Simulation summary

According to HSEsol, Pb3Sn2S2Se3 (space group R-3m) has a calculated smallest direct gap of 0.397 eV.
At the PET-OMAD-S (machine-learned potential) level, Hf6C5 (space group C2/m) shows a formation energy of -0.97 eV/atom.
When Mg0.5Zn0.5O (alloy) is measured, the band gap is 4.5 eV (film, metastable solid solution). According to DFT (PBE), the Li_{i}^× defect in MgZnO2 (space group P3m1) (biaxially strained by +1.5% in the (0001) plane, cell of 36 atoms) has a calculated widest gap near the Fermi level of 1.814 eV and a calculated gap between filled and empty levels of 0.000 eV.
According to DFT (PBEsol), the Sc_{Zr} defect (site 2 of 2) in HfZr3O8 (space group Pmm2) (substitution level 1/6) has a lattice constant a of 3.587 Å, a lattice constant b of 7.188 Å, a lattice constant c of 5.116 Å, a mean distance from the doped site to its 4 nearest neighbours of 2.090 Å and a change in volume per atom of -0.246 %.
According to DFT (r2SCAN), the V_{Se}^× defect (6-fold site) in LiAsSe2 (space group C2/m) (32-site supercell, all Δμ = 0 relative to the elemental phases) (remark: doubtful: it includes the strain energy of another functional's geometry) has a formation energy of 0.88 eV.
At the rSCAN level, an ultrathin sheet of GeSb2Se2Te2 (space group R3m) (number of layers: 2) (remark: doubtful) shows an ionization energy of 5.80 eV.
At the DFT (PBE) level, MoGeSi (space group I4mm) shows an elastic constant C33 of 385.6 GPa, an elastic constant C44 of 162.7 GPa, a Poisson's ratio (Hill average) of 0.175, a longitudinal speed of sound in a polycrystal of 7.109 km/s, a transverse speed of sound in a polycrystal of 4.460 km/s and an elastic Debye temperature of 600.3 K.
At the PBE0@PBE level, the (0 1 0) surface of InGa4AlN6 (space group Cm) (d_slab = 9.8 Å) shows an ionization energy of 7.20 eV.